TeO2 glass, reaction Te-O + H2O → Te-OH + H-O of one molecule with one Te-O bond, in the product state after cleavage of one typical Te–O bond (length 1.86 Å, Te–O–Te angle 156°, Te center bound to 4 O, departing O to 2 Te); r2SCAN+rVV10 (remark: a learned potential made the glass); net Bader charge of the tellurium atom under attack: 2.40 e; AIM charge on the departing oxygen atom: -1.26 e; partial charge (Bader) on the molecule's O: -1.24 e; Bader charge of the transferred hydrogen: 0.63 e